[HSE12s+SOC] Ba2MgF6 (I4/mmm), (100) surface, 4.0 Å film: electron affinity = 1.24 eV
[HSE06] SbTe (P-3m1), Co substituting for Sb (site 1 of 3), 1 in 18: calculated HOMO-LUMO energy gap ΔE_HL = 0.000 eV
[vdW-DF-cx] Ba4GeTeI2 (P2/m), neutral Ba vacancy (next to 2 Ge, 3 I and 1 Te), 32-atom cell: M_tot per cell = 2 Bohr magnetons, maximum local spin moment = 0.229 Bohr magnetons
[PBEsol] MnVCrWO₈ (#35): near-Fermi-level density of states (DOS, window half-width ≈ 0.4 eV) = 0.447 states/eV per atom, electron spin polarization in an energy window around E_F = 53.51 %, maximum local spin moment = 3.657 Bohr magnetons, mixing enthalpy with respect to Cmmm MnCr₂WO₈ and Cmmm MnV₂WO₈ = -4.538 meV/atom
[PBEsol] ZrNbNiSi₂ (#12), (001) slab, film 8.2 angstroms in thickness: near-Fermi-level density of states (DOS, window half-width ≈ 0.2 eV) = 0.562 states/eV per atom
[PBEsol] MoW₈Ir₃Pt₃Al₉ (#1): near-Fermi-level density of states (DOS, window half-width ≈ 0.4 eV) = 0.723 states/eV per atom, mixing enthalpy with respect to P3 Mo₃IrPtAl₃ and P3 W₃IrPtAl₃ = 0.430 meV/atom
[HSE06] half-Heusler TiRhSb (#216), (110) slab, film 4.3 angstroms in thickness: calculated direct gap E_g,dir = 1.063 eV
[r²SCAN] Hf₂PSe₂ (#166), Mo(Hf), on 1 of 14 sublattice sites (remark: doubtful: it includes the strain energy of another functional's geometry): ΔE_sub = 2.57 eV
[PBEsol] In₂Ga₆P₇As (#160), B(Ga) (site 6 of 6), on 1 of 18 sublattice sites: ΔE_sub = 1.41 eV
[HISS] plutonium oxyfluoride (PuOF) (#129), (100) slab, film 5.9 angstroms in thickness (remark: doubtful): electron affinity = 1.07 eV
[r²SCAN] ZrTi₄NbN₆ (#156): a = 3.051 Å, cell parameter along the c axis = 15.06 Å
[r2SCAN+SOC] Ca₅Ga₃ (#69) (remark: doubtful: the average over energy may be far from the value at the Fermi level itself, and can even change the other way): near-Fermi-level density of states (DOS, window half-width ≈ 0.4 eV) = 0.742 states/eV per atom
[r²SCAN] RaPtCl6 (R-3m): formation enthalpy = -1.47 eV per atom
[r²SCAN] TiIrO₄ (#109): atomic volume = 10.6 A^3/atom
[HSE12s] Ni₂SnSb (#187), (11-20) slab, film 7.8 angstroms in thickness (remark: doubtful: it includes the strain energy of another functional's geometry): specific surface energy = 1.35 J m-2
[BLYP] K₂RuBr₆ (#12), (110) slab, film 11.7 angstroms in thickness (remark: doubtful: it includes the strain energy of another functional's geometry): specific surface energy = 0.02 J m-2